Computed values

Formula, Functional, Remark, Result
Σ49 (9-14)[11-2] symmetric tilt grain boundary in fcc Rh, DFT (r2SCAN), this method missed its lab check, interfacial energy of the grain boundary 1.633 J/m²; areal excess volume 0.36 angstrom
(11-22)[1-100] symmetric tilt grain boundary in hcp Ru, DFT (PBEsol), the same calculation in r2SCAN missed its lab check, specific grain boundary energy 0.823 J/m²
Σ55 (756)[11-2] symmetric tilt grain boundary in fcc Al, DFT (r2SCAN), this method missed its lab check, interfacial energy of the grain boundary 0.548 J/m²; areal excess volume 0.33 angstrom
Σ3 (77-5)/(-1 -1 11)[1-10] ATGB in fcc Cu, DFT (PBEsol), the same calculation in r2SCAN missed its lab check; may depend on the cell's size, specific grain boundary energy 0.681 J/m²
the Σ65 (810)[001] symmetric tilt grain boundary in fcc Ir, DFT (r2SCAN), this method missed its lab check, specific grain boundary energy 1.886 J/m²; volume expansion per unit grain boundary area 0.35 angstrom
Σ51 (772)[1-10] symmetric tilt grain boundary in bcc Mo, RPBE, the same calculation in r2SCAN missed its lab check, specific grain boundary energy 1.823 J/m²
(21-32) twin interface in WC with the WC-type structure, DFT (PBEsol), not checked against measurements, specific grain boundary energy 3.677 J/m²